1. SrMgIrO6 (P312), (11-20) surface plane, 10.4 Å film: hybrid DFT (HSE06) computed minimum direct band gap 1.116 eV
2. CaMg2PBi (P3m1), (11-20) surface plane, 8.9 Å film: HISS computed minimum direct band gap 1.609 eV